First-principles data

Task: estimate the PW91 result for a sheet of GeSe (+2% biaxial strain in its plane).
Answer: ionisation energy 5.0 eV

Q: What does SevenNet-0 (machine-learned potential) give for YMn2O4 (space group C2/c) (remark: not the ground state; without LO-TO splitting)?
A: The ω_max(Γ) is 551 cm⁻¹.

Task: estimate the GGA-PBEsol result for orthorhombic Nb₃S₈V (space group #25).
Answer: net spin moment 0.1 μB/atom

Task: estimate the DFT-LDA result for rhombohedral CdNiO₂ (space group #166).
Answer: max. atomic spin moment m_s 1.434 μ_B